Calculated properties

AlLu2O6Sc in P4/mmm; PBE; theoretical Eg^dir 2.653 eV
BaO6SrZr2 in P4/mmm; B3LYP; theoretical Eg^dir 5.433 eV
CdO6Sn2Zn in R3; PBE; theoretical Eg^dir 0.965 eV
ordered In0.5Ga0.5S in R3m; HSE06@PBE; theoretical Eg^dir 1.650 eV
litharge-type tin monoxide; rVV10; theoretical Eg^dir 2.034 eV [measured: smallest direct gap 2.27 eV]
AlInN3Y in P3m1, -3% biaxial strain in the (0001) plane, other dimensions held; GW (G₀W₀@PBE); theoretical Eg^dir 2.459 eV
Hf2S3Se3Ti in Cm, -1.5% biaxial strain in the (001) plane; HSE06; theoretical Eg^dir 0.911 eV
Ge2BiAsTe5 in P3m1; HSEsol; theoretical Eg^dir 0.635 eV